Q: What does r2SCAN give for Cu₅Te₂Br (Pnma)?
A: The mass density is 7.01 g/cm³, the energy above the convex hull of competing phases is 57 meV/atom and the cohesive energy of the solid is 3.26 eV/atom.

Q: What does r2SCAN give for PrVO4 (I41/amd) (remark: 4f moments left out)?
A: The net magnetization is 0.00 μ_B/atom.

Q: What does r²SCAN+rVV10 give for NaAlS₂ (Cc) (remark: without LO-TO splitting)?
A: The top zone-centre optical mode is 526 1/cm.

Task: estimate the r2SCAN result for TiP-type hafnium phosphide.
Answer: mass density 9.68 g/cm³, energy above the convex hull of competing phases -151 meV/atom, cohesive energy of the solid 6.31 eV/atom and electronic density of states at the Fermi level N(E_F) 0.27 per eV per atom
When it is measured, the density is 9.78 g/cm³ (X-ray).